DFT results

1. C adatom on Ru(0001) precovered with 3.9 CN per nm², 1.02 nm² cell: rev-vdW-DF2 adsorbate net charge from Bader charge analysis -0.56 e, adsorbate-induced work function change 0.11 eV, harmonic ν_max of the adsorbate 615 cm^-1
2. AlEt3 adsorbed on hydroxylated monoclinic HfO2(-111), with 2.3 terminal OH, 2.3 bridging OH and 2.3 H2O per nm², coverage 0.76 per nm², intact: r2SCAN+rVV10 (remark: a bond of the surface opens) Q_Bader(adsorbate), net 0.06 e, adsorption-induced vacuum level shift 0.27 eV
3. trisilylamine adsorbed on amorphous SiO2 with 4.1 OH per nm², coverage 0.69 per nm², intact: r2SCAN+rVV10 (remark: one small patch, and a learned potential made the glass; the surface is metastable, as it has a lower form) Q_Bader(adsorbate), net 0.06 e, adsorption-induced vacuum level shift 0.04 eV
4. EtSH adsorbed on Si(111), with one H on each top Si atom, coverage 0.87 per nm², intact: r2SCAN+rVV10 Q_Bader(adsorbate), net 0.00 e, adsorption-induced vacuum level shift 0.09 eV
5. CoCp adsorbed on Co(0001): rev-vdW-DF2 adsorbate net charge from Bader charge analysis 0.09 e, work function change upon adsorption at one adsorbate per 0.85 nm² -0.78 eV, harmonic ν_max of the adsorbate 3156 cm^-1
6. SF4 adsorbed on the fluorinated α-Al2O3(0001) surface with a bridging F density of 15.3 nm⁻², coverage 0.73 per nm², intact: r2SCAN+rVV10 Q_Bader(adsorbate), net 0.00 e, adsorption-induced vacuum level shift 0.13 eV
7. HF adsorbed on Ir(211) precovered with 14.6 F per nm², 1.09 nm² cell: rev-vdW-DF2 (remark: an adsorbed state may be short-lived; the layer has a lower arrangement that the search missed) adsorbate net charge from Bader charge analysis 0.00 e, adsorbate-induced work function change 0.35 eV, harmonic ν_max of the adsorbate 3751 cm^-1
8. EtI adsorbed on hydroxylated monoclinic ZrO2(-111), with 4.5 bridging OH per nm², coverage 0.75 per nm², intact: r2SCAN+rVV10 Q_Bader(adsorbate), net 0.05 e, adsorption-induced vacuum level shift -0.33 eV
9. GeH4 adsorbed on bare C54-TiSi2(001), coverage 0.64 per nm², intact: r2SCAN+rVV10 (remark: partly dissociated, with a bond stretched by over 18%; the thin slab distorts; the surface is metastable, as it has a lower form; at best metastable, as a reacted form is lower in r2SCAN+rVV10) Q_Bader(adsorbate), net -0.62 e, work function shift upon adsorption 0.20 eV
10. CH2F2 adsorbed on hydroxylated anatase TiO2(001) with 4.7 × 10¹⁴ terminal OH per cm², coverage 0.78 per nm², intact: r2SCAN+rVV10 (remark: the real surface's reconstruction is left out) Q_Bader(adsorbate), net -0.01 e, adsorption-induced vacuum level shift 0.04 eV
11. OH adsorbed on hydroxylated rutile SnO2(110), with 4.7 terminal OH and 4.7 bridging OH per nm², coverage 0.78 per nm², intact: r2SCAN+rVV10 (remark: at best metastable, as a reacted form is lower in r2SCAN+rVV10) Q_Bader(adsorbate), net -0.20 e, adsorption-induced vacuum level shift -0.05 eV, modulus of the adsorbate's Hirshfeld-projected spin magnetic moment 0.67 μB
12. Ta(NH2)Cp2 adsorbed on N-terminated ε-TaN(10-11): rev-vdW-DF2 adsorbate net charge from Bader charge analysis -0.57 e, work function change upon adsorption at one adsorbate per 1.96 nm² -0.67 eV, harmonic ν_max of the adsorbate 3441 cm^-1
13. CH3C(O)CC(CH3)O* on Al/Rh-terminated RhAl(110): rev-vdW-DF2 adsorbate net charge from Bader charge analysis -1.27 e, work function change upon adsorption at one adsorbate per 1.01 nm² -0.90 eV, harmonic ν_max of the adsorbate 3061 cm^-1
14. adsorbed Rh(CH2CHCH2)2 on Rh(111) with preadsorbed CO at 5.7 per nm², 1.57 nm² cell: rev-vdW-DF2 adsorbate net charge from Bader charge analysis 0.31 e, adsorbate-induced work function change -0.87 eV, harmonic ν_max of the adsorbate 3106 cm^-1
15. SiH2(NEt2)2 adsorbed on amorphous InGaZnO4 with 6.9 OH per nm², coverage 0.43 per nm², intact: r2SCAN+rVV10 (remark: one small patch, and a learned potential made the glass; the surface is metastable, as it has a lower form; at best metastable, as a reacted form is lower in r2SCAN+rVV10; a bond of the surface opens) Q_Bader(adsorbate), net 0.25 e, adsorption-induced vacuum level shift -0.08 eV
16. HF adsorbed on β-Si3N4(0001) with 6.0 F and 6.0 NH per nm², coverage 0.67 per nm², intact: r2SCAN+rVV10 Q_Bader(adsorbate), net -0.01 e, adsorption-induced vacuum level shift 0.10 eV
17. COOH adsorbed on Ni/Si-terminated NiSi(111): rev-vdW-DF2 adsorbate net charge from Bader charge analysis -0.99 e, work function change upon adsorption at one adsorbate per 1.16 nm² -0.20 eV, harmonic ν_max of the adsorbate 3499 cm^-1
18. CH3CH2C adspecies on the Al termination of Al3Ti(110): rev-vdW-DF2 adsorbate net charge from Bader charge analysis -1.75 e, work function change upon adsorption at one adsorbate per 1.4 nm² -0.11 eV, harmonic ν_max of the adsorbate 2994 cm^-1
19. TiF* on N/Ti-terminated TiN(100): rev-vdW-DF2 adsorbate net charge from Bader charge analysis 0.59 e, work function change upon adsorption at one adsorbate per 1.07 nm² 0.93 eV, harmonic ν_max of the adsorbate 655 cm^-1
20. adsorbed atomic F on Al-terminated RuAl(100) precovered with 4.7 × 10¹⁴ I atoms/cm², 1.07 nm² cell: rev-vdW-DF2 adsorbate net charge from Bader charge analysis -0.91 e, adsorbate-induced work function change 0.18 eV, harmonic ν_max of the adsorbate 559 cm^-1
21. Al(dmap)(CH3)2 adsorbed on Al-terminated θ-CuAl2(001) precovered with 10.9 O per nm², 1.83 nm² cell, dmap: 1-dimethylamino-2-propoxide: rev-vdW-DF2 (remark: the surface itself rearranges; the layer rearranges into a lower form than its reference) adsorbate net charge from Bader charge analysis 0.00 e, adsorbate-induced work function change -1.21 eV, harmonic ν_max of the adsorbate 3072 cm^-1
22. Al(acac)Cl adsorbed on Al/Ni-terminated NiAl(110), acac: acetylacetonate: rev-vdW-DF2 adsorbate net charge from Bader charge analysis 0.46 e, work function change upon adsorption at one adsorbate per 0.94 nm² -0.81 eV, harmonic ν_max of the adsorbate 3117 cm^-1
23. Ni(111) with adsorbed CH3N(C)CH2CH(CH2)O: rev-vdW-DF2 adsorbate net charge from Bader charge analysis -0.88 e, work function change upon adsorption at one adsorbate per 0.85 nm² -1.52 eV, harmonic ν_max of the adsorbate 3027 cm^-1
24. Mo(C6H6)2 adsorbed on Mo(110) precovered with 9.1 O per nm², 1.75 nm² cell: rev-vdW-DF2 adsorbate net charge from Bader charge analysis -0.21 e, adsorbate-induced work function change -1.40 eV, harmonic ν_max of the adsorbate 3101 cm^-1